{"compound": "Sr2CoH6", "space_group": "Fm-3m", "system": "(111) surface, 8.6 Å film", "method": "DFT (PBEsol)", "workfunction [eV]": 1.21}